First-principles data

PW91 gives As2 Ba1 Co1 Pd1 (space group I-4m2) (remark: not the ground state; doubtful) a magnetization M of 0.3 μB per atom. DFT (PBEsol) predicts that Cd1 Cu2 O4 Sn1 (space group P-3m1) (biaxially strained by +0.5% in the (10-10) plane) (remark: doubtful) has a magnetization M of 0.1 μB per atom. hybrid DFT (HSE06) predicts that a two-dimensional structure of Cl3 Ti1 has a magnetization M of 0.2 μB per atom. PBE+U predicts that Mg1 Mn1 O2 (space group I41/amd) has a magnetization M of 0.0 μB per atom. WC predicts that Ba2LaRuO6 (space group R-3) has a magnetization M of 0.3 μB per atom. WC predicts that Mn1 S1 (space group P63/mmc) (under uniaxial strain of -3.6% in the [0001] direction) has a magnetization M of 0.0 μB per atom. DFT (r2SCAN) gives Co1 F6 Mg2 (space group P-31c) a magnetization M of 0.3 μB per atom. DFT (PBE) gives WReS4 (space group P-6m2) a magnetization M of 0.1 μB per atom.